Simulation summary

With transition-state theory on rev-vdW-DF2//r2SCAN+rVV10, we obtain for (benzene)(1,3-cyclohexadiene)ruthenium adsorbed on O-terminated TiN(111) with 1 ML O on the sites of the next N layer and H on 1/3 of the O atoms (10 Pa gas pressure, 0.93 nm² cell) (remark: not checked against measurements) a log10 of the equilibrium fractional coverage by the intact molecule at 250 °C, ignoring reactions of -6.6.
With transition-state theory on rev-vdW-DF2//r2SCAN+rVV10, we obtain for tris(tert-butoxy)(hydroxy)silane adsorbed on a full inhibitor layer of butanethiol (bound by BuSH → C4H9S* + ½ H2; 6.1 per nm²), less one molecule per cell, on clean Cu(111) (10 Pa gas pressure, 1.48 nm² cell) (remark: not checked against measurements; with estimated vibrations) a log10 of the equilibrium fractional coverage by the intact molecule at 250 °C, ignoring reactions of -11.2.
With transition-state theory on optB88-vdW//r2SCAN+rVV10, we obtain for tetrakis(dimethylamido)hafnium adsorbed on a full inhibitor layer of butanoic acid (bound by nPrCOOH + OH* → C4H7O2* + H2O; 5.0 per nm²) on amorphous HfO2 with 6.7 OH per nm² (1.19 nm² cell, gas at 10 Pa) (remark: not checked against measurements; one patch of a glass that a learned potential made; with estimated vibrations) a log10 of the equilibrium fractional coverage by the intact molecule at 250 °C, ignoring reactions of -6.8.
With transition-state theory on rev-vdW-DF2//r2SCAN+rVV10, we obtain for H2O adsorbed on a full inhibitor layer of (dimethylamino)dimethyl(octyl)silane (bound by SiMe2(nOct)(NMe2) + H* → SiC10H23* + C2H7N; 2.8 per nm²) on amorphous SiO2 with 4.1 OH per nm² (1.45 nm² cell, gas at 10 Pa) (remark: r2SCAN+rVV10 missed its lab check on layers' densities and losses; one patch of a glass that a learned potential made; the reference surface relaxed to a lower form; the slab has a lower form) a log10 of the equilibrium fractional coverage by the intact molecule at 250 °C, ignoring reactions of -8.2.
With transition-state theory on rev-vdW-DF2//r2SCAN+rVV10, we obtain for MoCl5 adsorbed on a full inhibitor layer of (dimethylamino)trimethylsilane (bound by SiMe3(NMe2) → SiC3H9* + C2H6N*; 1.2 per nm²), less one molecule per cell, on (2×1)-O/W(110) with 1/2 ML of O at 3-fold sites (10 Pa gas pressure, 1.70 nm² cell) (remark: not checked against measurements; with estimated vibrations) a log10 of the equilibrium fractional coverage by the intact molecule at 400 °C, ignoring reactions of 0.0.
Calculations on bis(diethylamino)silane adsorbed on a full inhibitor layer of butanethiol (bound by BuSH → C4H9S* + ½ H2; 5.7 per nm²), less one molecule per cell, on bare Ru(0001) (1.57 nm² cell, gas at 10 Pa) with transition-state theory on r2SCAN+rVV10 (remark: not checked against measurements; with estimated vibrations) yield a log10 of the equilibrium fractional coverage by the intact molecule at 250 °C, ignoring reactions of -9.6.